DFT results

* Sr4Nb5O15 (C2/m): DFT (r2SCAN) modulus of rigidity 102 GPa, Young's modulus E 261 GPa
* Pr<sub>2</sub>Ni<sub>3</sub>Ge<sub>5</sub> (Ibam): DFT (r2SCAN) modulus of rigidity 62 GPa, Young's modulus E 157 GPa
* AgMnF6 (P-1): DFT (r2SCAN) modulus of rigidity 18 GPa, Young's modulus E 45 GPa
* Ca<sub>3</sub>(AsO<sub>4</sub>)<sub>2</sub> (R-3m): r²SCAN+rVV10 modulus of rigidity 31 GPa, Young's modulus E 85 GPa
* antifluorite K<sub>2</sub>S: r²SCAN+rVV10 modulus of rigidity 10 GPa, Young's modulus E 25 GPa
* CoTi<sub>5</sub>Se<sub>10</sub> (P-1): DFT (r2SCAN) modulus of rigidity 37 GPa, Young's modulus E 88 GPa
* Mn<sub>2</sub>Sn (P6<sub>3</sub>/mmc): DFT (r2SCAN) modulus of rigidity 30 GPa, Young's modulus E 79 GPa
* CuAlTe2 (I-42d): DFT (r2SCAN) modulus of rigidity 27 GPa, Young's modulus E 70 GPa
* half-Heusler ZrPdPb: DFT (r2SCAN) modulus of rigidity 53 GPa, Young's modulus E 137 GPa
* CuGeAsSe (R3m): DFT (r2SCAN) modulus of rigidity 32 GPa, Young's modulus E 83 GPa
* AcP (P6<sub>3</sub>/mmc): r²SCAN+rVV10 modulus of rigidity 13 GPa, Young's modulus E 36 GPa
* GdPdZn2 (Cmcm): DFT (r2SCAN) modulus of rigidity 27 GPa, Young's modulus E 73 GPa
* Mn<sub>2</sub>Fe<sub>3</sub>Ga<sub>3</sub> (C2/m): DFT (r2SCAN) modulus of rigidity 39 GPa, Young's modulus E 104 GPa
* ilmenite-type ZnSiO3 (R-3): DFT (r2SCAN) modulus of rigidity 77 GPa, Young's modulus E 206 GPa
* V<sub>2</sub>InC (P6<sub>3</sub>/mmc): DFT (r2SCAN) modulus of rigidity 112 GPa, Young's modulus E 274 GPa
* CaNi<sub>3</sub> (R-3m): DFT (r2SCAN) modulus of rigidity 54 GPa, Young's modulus E 140 GPa